Crystal & Method & Remark & Log10 of the desorption rate constant in s⁻¹ (200 °C) & Log10 of the desorption rate constant in s⁻¹ (300 °C) & Log10 of the desorption rate constant in s⁻¹ (400 °C) \\
\hline
cyclo[CH$_2$CH$_2$CH$_2$CH$_2$CH$_2$] on Al-terminated D0₂₃-type ZrAl$_3$(110) & detailed balance with unit sticking on r²SCAN+rVV10//rev-vdW-DF2 & the same calculation in rev-vdW-DF2 missed its lab check on binding energies & 12.0 & 12.5 & 12.9 \\
CH$_3$I* on Al-terminated NiAl(100) & detailed balance with unit sticking on RPBE//rev-vdW-DF2 & the same calculation in rev-vdW-DF2 missed its lab check on binding energies & 13.1 & 13.3 & 13.4 \\
CF3CHCHC(CF3)O adsorbed on Al/Cu-terminated θ-CuAl2(101) & detailed balance with unit sticking on r²SCAN+rVV10//rev-vdW-DF2 & the same calculation in rev-vdW-DF2 missed its lab check on binding energies; the surface itself rearranges & -7.3 & -2.7 & 0.5 \\
CH$_3$I–ScSi(010) adsorption system (scandium/silicon surface termination, Miller indices in the c < a < b setting) & detailed balance with unit sticking on RPBE//rev-vdW-DF2 & the same calculation in rev-vdW-DF2 missed its lab check on binding energies & 11.5 & 12.0 & 12.4 \\